Calculated properties

compound & space group & method & remark & result \\
\hline
film of AuSn$_4$(110) on ZrGeO$_4$(112) & - & r2SCAN+rVV10 & this method failed a lab check: work of separation & work of separation (WoS) 1.25 J/m² \\
P-3m1 Ni2In3(01-11) on F-43m YNiBi(110) & - & r2SCAN+rVV10 with HSE06 band edges & this method failed a lab check: a barrier's change between two metals on one substrate & n-type Schottky barrier height 0.119 eV; p-type Schottky barrier height 0.0999 eV \\
tetragonal Al$_5$Ni$_2$Hf & I4/mmm & r²SCAN & - & atomic volume 14 Å³/atom \\
Bi$_2$GeO$_5$(110)/InI(111) heterojunction & - & r2SCAN+rVV10 with HSE06 band edges & - & hole barrier from the film into the substrate -2.30 eV; electron barrier from the substrate into the film -0.185 eV \\
film of Cu(100) on LuNbO$_4$(010) & - & r2SCAN+rVV10 with HSE06 band edges & this method failed a lab check: a barrier's change between two metals on one substrate & n-type Schottky barrier height 0.581 eV; p-type Schottky barrier height 4.62 eV \\
film of Au(111) on Li$_2$Se(111) & - & r2SCAN+rVV10 with HSE06 band edges & this method failed a lab check: a barrier's change between two metals on one substrate & n-type Schottky barrier height 2.54 eV; p-type Schottky barrier height 1.14 eV \\
film of WSi$_2$(101) on Sr$_3$P$_2$O$_8$(01$\bar{1}$5), lattice match 2 & - & r2SCAN+rVV10 & this method failed a lab check: work of separation & work of separation (WoS) 0.710 J/m² \\
film of Cu(110) on IrAs$_3$(110) & - & r2SCAN+rVV10 & - & shortest distance across the interface 2.38 Å; dipole-induced potential shift at the interface -0.225 eV \\
film of Ni$_3$S$_2$(10$\bar{1}$1) on LaN(100) & - & r2SCAN+rVV10 with HSE06 band edges & this method failed a lab check: a barrier's change between two metals on one substrate & n-type Schottky barrier height -0.0250 eV; p-type Schottky barrier height 0.667 eV \\
tetragonal SnGe$_3$ & P$\bar{4}$m2 & r²SCAN & - & bulk modulus B$_0$ 61 GPa \\
Sr(111) on Ta-ended Ta2N(10−11) (ε-Fe2N structure) & - & r2SCAN+rVV10 & - & interfacial cleavage energy 2.34 J/m²; work of adhesion W$_{ad}$ (at most 2γ_metal) 0.859 J/m²; Young's contact angle 0 deg; separation between the metal and substrate slabs 2.00 Å \\
film of ZrMo$_2$O$_8$(20$\bar{1}$) on Si(111), lattice match 2 & - & r2SCAN+rVV10 & - & work of separation (WoS) 2.28 J/m²; shortest distance across the interface 1.65 Å; dipole-induced potential shift at the interface 1.05 eV \\
film of Cr$_2$AlC(0001) on hexagonal BN(0001) & - & r2SCAN+rVV10 & this method failed a lab check: work of separation & work of separation (WoS) 0.966 J/m² \\
film of AlP(100) on CuSbS$_2$(001) & - & r2SCAN+rVV10 & - & work of separation (WoS) 1.91 J/m²; shortest distance across the interface 2.13 Å; dipole-induced potential shift at the interface 1.32 eV \\
CrN(100)/MgO(100) heterojunction & - & r2SCAN+rVV10 with HSE06 band edges & - & hole barrier from the film into the substrate 3.24 eV; electron barrier from the substrate into the film -1.83 eV \\
PbO(100)/Ca$_2$Ga$_2$O$_5$(010) heterojunction & - & r2SCAN+rVV10 with HSE06 band edges & - & hole barrier from the film into the substrate 1.31 eV; electron barrier from the substrate into the film 0.208 eV \\
film of Au(111) on Nd$_2$O$_3$(0001) & - & r2SCAN+rVV10 & this method failed a lab check: work of separation & work of separation (WoS) 0.791 J/m² \\
NaErS$_2$(10$\bar{1}$4)/Ge(110) heterojunction, lattice match 2 & - & r2SCAN+rVV10 with HSE06 band edges & 4f levels left out & hole barrier from the film into the substrate -2.10 eV; electron barrier from the substrate into the film 0.372 eV \\
P42/mnm RuO2(100) on P4/nmm LaSF(001), fit 2 & - & r2SCAN+rVV10 & - & shortest distance across the interface 1.65 Å; dipole-induced potential shift at the interface 0.466 eV \\
monoclinic scandium dioxide (ScO$_2$) & C2/m & r²SCAN & - & atomic volume 11 Å³/atom \\
film of TaB(010) on Ti$_3$B$_4$(001) & - & r2SCAN+rVV10 & - & work of separation (WoS) 7.07 J/m²; shortest distance across the interface 2.52 Å; contact potential difference Φ(film) − Φ(substrate) 0.744 eV \\
film of NdTe(100) on Y$_2$Ti$_2$O$_7$(100) & - & r2SCAN+rVV10 & this method failed a lab check: work of separation & work of separation (WoS) 1.03 J/m² \\
film of TeO$_2$(101) on AgInO$_2$(01$\bar{1}$2) & - & r2SCAN+rVV10 & - & work of separation (WoS) 0.656 J/m²; shortest distance across the interface 2.15 Å; dipole-induced potential shift at the interface -0.165 eV \\
film of ScAl$_3$(110) on FeCo(110) & - & r2SCAN+rVV10 & - & work of separation (WoS) 3.88 J/m²; shortest distance across the interface 2.39 Å; contact potential difference Φ(film) − Φ(substrate) -0.916 eV \\